DFT results

When the etch step (*Si)2(*SiH)Si(NH2) + HF(g) + H2O(g) → (*Si)(*SiH)SiF(NH2) + *SiH + H2O(g) (HF breaking the Si-Si back bond, with H2O as the proton's relay) on Si(100)-(2×1), with one NH2 and one H on each dimer, and every NH2 on the same side of the row (1.18 nm² cell) is calculated with HSE06-D3(BJ)//r2SCAN+rVV10 (remark: its k-points omit Γ, so the gap may be too wide), the lowest unoccupied energy level of the slab relative to vacuum after the reaction step and removal of any gaseous product is -2.81 eV.